compound, space group, system, theory, remark, result
Ag₇AlAuGeSb, Cm, -, PET-OMAD-S (machine-learned potential), -, G_Hill 21.41 GPa; Hill-averaged Young's modulus 59.93 GPa; ω_max(Γ) of the simulation cell 212.5 1/cm; mixing energy relative to Ag₇AuAl₂Sb and Ag₇AuGe₂Sb in the Cm structure 0.074 meV atom⁻¹; νH 0.400; aggregate compressional wave velocity VP 3.537 km/s
Pd₃Pt₄Ru, I4/mmm, -, DFT-PBEsol, -, ΔEf 0.00 eV/atom
ordered Al₀.₁₂₅In₀.₁₂₅Ga₀.₇₅As₀.₂₅Sb₀.₇₅, Cm, -, DFT (LDA), doubtful: it includes the strain energy of another functional's geometry, mixing energy relative to InGa₃AsSb₃ and AlGa₃AsSb₃ in the P3m1 structure -0.520 meV atom⁻¹
Au5Ag6Cu, Immm, "(001) surface, 12.0 Å film", DFT-PBEsol, -, surface energy σ 1.13 J m-2